Calculated properties

With DFT-r2SCAN, we obtain for a Cu substitutional on Nb in ζ-niobium pentoxide (remark: the spin is unsure) a local magnetic moment on the Cu atom in charge state -3, within its PAW sphere of 0.71 Bohr magnetons.